DFT results

A vacancy–In defect pair (V_Ge–In_Ge) in Ge (global-minimum configuration found for each charge state) was studied in HSE06 (remark: the spin is unsure), where its transition level above the valence band top at a hydrostatic volume change of -1.5% (0/-1) equals 0.167 eV, its transition level above the valence band top at a hydrostatic volume change of +1.5% (0/-1) equals 0.164 eV, its transition level above the valence band top at -2% biaxial strain in the (001) plane in the most favourable orientation (0/-1) equals 0.125 eV, its transition level above the valence band top at +2% biaxial strain in the (001) plane in the most favourable orientation (0/-1) equals 0.021 eV, its transition level above the valence band top at -1% strain under uniaxial stress along [110] in the most favourable orientation (0/-1) equals 0.100 eV and its transition level above the valence band top at +1% strain under uniaxial stress along [110] in the most favourable orientation (0/-1) equals 0.140 eV.